Within RPBE//r2SCAN+rVV10, the reaction HCl(g) → HCl(surface, split or whole) on Si(110), each top Si atom capped by one H, after adsorption of 4.8 HCl nm⁻² (1.25 nm² supercell) (remark: r2SCAN+rVV10 missed its lab check on metals; a rebuilt layer, which a real surface needn't reach) is found to have a cumulative average reaction energy up to this coverage, starting from zero of -0.31 eV and a mean reaction energy between 3.2 nm⁻² and this coverage of -0.52 eV.
The reaction O(surface) + Cl2(g) → 2 Cl(surface) + 1/2 O2(g) on initially clean (100) surface of MgO after 2.8 O per nm² have each been replaced by 2 Cl (1.41 nm² supercell) was studied in r2SCAN+rVV10 (remark: not checked against measurements; a rebuilt layer, which a real surface needn't reach), where its cumulative average reaction energy up to this coverage, starting from zero equals -0.65 eV.